Calculated properties

Task: estimate the PET-OMAD-S (machine-learned potential) result for CaMgTe₂ (space group P4/mmm, #123).
Answer: excess enthalpy over a mechanical mixture of Fm-3m CaTe and Fm-3m MgTe 43.04 meV atom⁻¹